Pd5Cu5B2 in F-43m (r2SCAN-relaxed structure) was studied in HSE06, where its mean Fermi velocity v_F equals 5.58 ×10⁵ m/s.

Within PBEsol, CuBe in Pm-3m (r2SCAN-relaxed structure) is found to have a mean Fermi velocity v_F of 11.6 ×10⁵ m/s.

orthorhombic tantalum nickel selenide (relaxed using the r2SCAN functional, a the shortest axis and c the longest) was studied in LAK (remark: without dispersion, so weakly bound layers or chains may lie too far apart), where its mean Fermi velocity v_F equals 2.83 ×10⁵ m/s.

Within PBEsol, Rh2Ge in Pnma (structure optimized with r2SCAN, axes chosen so that c > a > b) is found to have a mean Fermi velocity v_F of 2.53 ×10⁵ m/s.

Within r2SCAN+SOC, Lu3SnC in Pm-3m (r2SCAN-relaxed structure) is found to have a mean Fermi velocity v_F of 4.92 ×10⁵ m/s.

Within HSE06, jacutingaite (HgPt2Se3) (r2SCAN-relaxed structure) (remark: this method found a gap on its coarse mesh, which may be false) is found to have a mean Fermi velocity v_F of 6.00 ×10⁵ m/s.

Within r2SCAN, Rh5Ge3 in Pbam (r2SCAN-optimized geometry with lattice parameters c < a < b) is found to have a mean Fermi velocity v_F of 2.61 ×10⁵ m/s.

Within r2SCAN, niobium indium carbide MAX phase (r2SCAN-relaxed structure) is found to have a mean Fermi velocity v_F of 5.41 ×10⁵ m/s.

Y3In5 in Cmcm (r2SCAN structure, axes b < a < c) was studied in r2SCAN, where its mean Fermi velocity v_F equals 4.98 ×10⁵ m/s.

Within r2SCAN+SOC, CaPb3 in Pm-3m (r2SCAN structure) (remark: the lattice has imaginary phonons at 295 K in one or more functionals) is found to have a mean Fermi velocity v_F of 7.66 ×10⁵ m/s.

LuRh2 Laves phase (r2SCAN-relaxed structure) was studied in LAK, where its mean Fermi velocity v_F equals 4.63 ×10⁵ m/s.

Within r2SCAN, ScNiSi3 in Cmmm (r2SCAN-optimized geometry with lattice parameters c < a < b) is found to have a mean Fermi velocity v_F of 6.89 ×10⁵ m/s.

NaLuPd6O8 in Pm-3 (r2SCAN structure) was studied in r2SCAN (remark: it has a gap, or nearly one, in some functional, so may be no metal), where its mean Fermi velocity v_F equals 2.01 ×10⁵ m/s.

Zr5Pd9P7 in Amm2 (r2SCAN-optimized geometry with lattice parameters a < c < b) was studied in r2SCAN, where its mean Fermi velocity v_F equals 2.33 ×10⁵ m/s.

NbRh in P4/mmm (r2SCAN-relaxed structure) was studied in PBEsol (remark: the lattice has imaginary phonons at 295 K in one or more functionals), where its mean Fermi velocity v_F equals 6.71 ×10⁵ m/s.

ScNiP in Pnma (structure optimized with r2SCAN, axes chosen so that c > a > b) was studied in PBEsol (remark: its Fermi surface is small, so slight doping could change this greatly), where its mean Fermi velocity v_F equals 2.82 ×10⁵ m/s.